Task: estimate the r2SCAN result for tetragonal TiZr3O8 (space group P4/mmm).
Answer: direction-averaged hole mass m_h (harmonic mean) 0.639 m0

Q: What does SevenNet-0 (machine-learned potential) give for orthorhombic NiPdPtFe (space group Pmmm)?
A: The formation energy is -0.11 eV/atom.

Q: What does PBE give for orthorhombic WTiO5 (space group Amm2) (uniaxial strain ∥ [001]: +3%)?
A: The unit-cell edge length a is 3.774 Å, the lattice constant b is 3.767 Å, the cell length c is 13.23 Å, the ρ is 5.503 g cm⁻³, the average nearest-neighbor distance ⟨d_NN⟩ is 1.885 Å and the distance from oxygen to the closest atom in its first coordination shell is 1.803 Å.

Q: What does PBE+D3(BJ) give for trigonal Pt2SnS6 (space group P-3m1)?
A: The formation energy is -0.48 eV/atom.

Q: What does SevenNet-0 (machine-learned potential) give for orthorhombic Co5Ir3 (space group Fmm2) (remark: without LO-TO splitting)?
A: The ω_max(Γ) is 228 cm-1.

Task: estimate the r2SCAN result for monoclinic Mg2SSe (space group Cm).
Answer: formation energy -1.56 eV/atom

Task: estimate the PBE+D3(BJ) result for orthorhombic SnMgO2 (space group Imma) (+1.5% uniaxial deformation along [010], cell otherwise fixed).
Answer: average nearest-neighbor distance ⟨d_NN⟩ 2.067 Å, distance from oxygen to the closest atom in its first coordination shell 2.013 Å and maximum distance from O to its first-shell neighbors 2.231 Å

Task: estimate the rigid-ion Morse (force field) result for monoclinic zirconium titanate (space group P2/c) (+2.4% biaxial (001) strain at constant perpendicular cell length).
Answer: strain energy 22.99 meV atom⁻¹ and average of the two in-plane principal stresses (tension taken as positive) 11.04 GPa